First-principles data

crystal, symmetry, system, theory, remark, result
Mg3Al2Si3O12, Ia-3d, (100) surface, r²SCAN, may be polar, surface energy per unit area 2.03 J m⁻²
hexagonal MnScO3, -, -, Boltzmann equation in r2SCAN+U, without scattering by spins, "lattice thermal conductivity anisotropy κ_max/κ_min at 300 K (r2SCAN+U, BTE) 1.65; lowest directional κ_L at 300 K (r2SCAN+U, phonon BTE) 7.37 W m-1 K-1; κ_l,avg at T = 300 K from r²SCAN+U 8.95 W m-1 K-1"
monoclinic P4Se3, P21/m, -, r2SCAN+rVV10, -, atomic volume 26.7 Å³/atom
orthorhombic RbAg2Au3, Cmmm, (201) slab, r²SCAN, -, surface energy per unit area 0.66 J m⁻²